First-principles data

According to r²SCAN, InS [Pnnm] has a formation energy from the elements of -0.70 eV per atom. Experiment gives it a formation enthalpy of -138.1 kJ/mol (298.15 K).
At the optB88-vdW level, ZnCdAs4 (zinc cadmium arsenide) [P2221, #17] (periodic 2/2 multilayer) shows a formation energy from the elements of -0.05 eV per atom.
At the r²SCAN level, Ca2Sn4Se3S3 [P2/m, #10] (periodic 1/1 multilayer) shows a formation energy from the elements of -1.02 eV per atom.
According to DFT-LDA, NbVCr4 intermetallic [F-43m, #216] (periodic 1/1 multilayer) has a formation energy from the elements of 0.02 eV per atom.
According to MS0, In3GaTeSeS2 [Pm, #6] (periodic 2/2 multilayer) (remark: doubtful: it includes the strain energy of another functional's geometry) has a formation energy from the elements of -0.42 eV per atom.
At the HSE level, La4MgAgPb2 intermetallic [P4/nmm, #129] (periodic 2/2 multilayer) shows a formation energy from the elements of -0.52 eV per atom.
According to r²SCAN, Nb2Ru4TiAl intermetallic [P4/mmm, #123] (periodic 2/2 multilayer) has a formation energy from the elements of -0.62 eV per atom.
At the GGA-PBEsol level, FeRuSi4 (iron ruthenium silicide) [P4/mmm, #123] (periodic 1/1 multilayer) shows a formation energy from the elements of -0.46 eV per atom.
At the r²SCAN level, Cs2SnGeCl2Br4 [Cm] (1 + 1 superlattice) (remark: doubtful: it includes the strain energy of another functional's geometry) shows a formation energy from the elements of -1.47 eV per atom.
At the GGA-PBEsol level, Y2Pt2NiPdIn2 [P3m1, #156] (periodic 2/2 multilayer) shows a formation energy from the elements of -0.81 eV per atom.
According to GAM, MoWPt4Pd4 intermetallic [P21/m, #11] (periodic 2/2 multilayer) (remark: doubtful: it includes the strain energy of another functional's geometry) has a formation energy from the elements of -0.08 eV per atom.
According to r²SCAN, Ir2Co3Ni3 intermetallic [Pmn21, #31] (periodic 2/2 multilayer) has a formation energy from the elements of 0.00 eV per atom.
According to PET-OMat-S (machine-learned potential), Sn3Pb3SeSTe4 [P1] (2 + 2 superlattice) has a formation energy from the elements of -0.39 eV per atom.
According to PET-MAD-S 1.6 (machine-learned potential), FrKAg2Te2 (francium potassium silver telluride) [P-3m1, #164] has a formation energy from the elements of -0.75 eV per atom.
At the r2SCAN+SOC level, Ta2NbW3 [R-3m] (remark: doubtful: it includes the strain energy of another functional's geometry) shows a formation energy from the elements of 0.06 eV per atom.
At the r2SCAN+rVV10 level, 1T-LiTiS2 shows a formation energy from the elements of -1.71 eV per atom.
At the HSE level, Cr3Si-type Ti3Pt (remark: doubtful: it includes the strain energy of another functional's geometry) shows a formation energy from the elements of -0.69 eV per atom.
According to HSE06+D3(BJ), ZrMoSe4 (zirconium molybdenum selenide) [Cm, #8] (remark: doubtful: it includes the strain energy of another functional's geometry) has a formation energy from the elements of -0.93 eV per atom.
At the optPBE-vdW level, Ag2ZnGeTe4 [I-4, #82] shows a formation energy from the elements of -0.16 eV per atom.
At the RPA@r2SCAN level, Cd2C3 (cadmium carbide) [C2/m, #12] shows a formation energy from the elements of 0.83 eV per atom.
According to TM, FeCoRuGe [R-3m] (2 + 2 superlattice) (remark: doubtful: it includes the strain energy of another functional's geometry) has a formation energy from the elements of -0.25 eV per atom.
According to TM, Mg2TaPd3 intermetallic [P4/mmm, #123] (remark: doubtful: it includes the strain energy of another functional's geometry) has a formation energy from the elements of -0.49 eV per atom.
According to r²SCAN, γ′-TiCo3 (remark: doubtful) has a formation energy from the elements of -0.19 eV per atom.
According to RPA@r2SCAN, LaWN2 (lanthanum tungsten nitride) [P4/mmm, #123] has a formation energy from the elements of -1.02 eV per atom.